DFT results

r²SCAN gives an O atom (bonded to 1 In and 2 Ga; 3.46 Å from the defect) at interstitial H (charge -1; as a hydroxyl; nearest metals Ga at 2.4 Å, In at 2.5 Å, In at 2.8 Å, In at 3.2 Å and Zn at 3.3 Å) in a-InGaZnO<sub>4</sub> (cooling rate 3 K/ps) (remark: such values missed their lab check; a learned potential made the glass; it may ionize in a larger cell; metals trap two of the electrons, and in HSE06 such forms are almost never as stable as charge +1; includes a lasting rearrangement of the glass) a ¹⁷O C_Q of 4.92 MHz and an asymmetry parameter of the nuclear quadrupole interaction of 0.67.